Simulation summary

r2SCAN run on LuNiBi in F-43m, on the lattice of LuNiSb finished: magnetic moment = 0.00 Bohr magnetons per atom
PBE run on Cu₃Co₃VNb in P4̄m2 finished: magnetic moment = 0.20 Bohr magnetons per atom
PBE run on NiFeO₂ in Imma finished: magnetic moment = 1.50 Bohr magnetons per atom
PBEsol run on Pt₃FeB₄ in Pm finished: magnetic moment = 0.09 Bohr magnetons per atom
PBEsol run on V₃ScAs₅ in P6̄2m, P = 2 GPa finished: magnetic moment = 0.27 Bohr magnetons per atom
PBEsol run on NiCoMn₂ in Pmmm, +2.25% isotropic strain within the (100) plane finished: magnetic moment = 0.28 Bohr magnetons per atom
PBEsol run on SnRuSr₂O₆ in I4/m, +1.6% uniaxial deformation along [001], cell otherwise fixed finished: magnetic moment = 0.20 Bohr magnetons per atom
r2SCAN+rVV10 run on ordered FeSe₀.₅Te₀.₅ in P4mm finished: magnetic moment = 1.21 Bohr magnetons per atom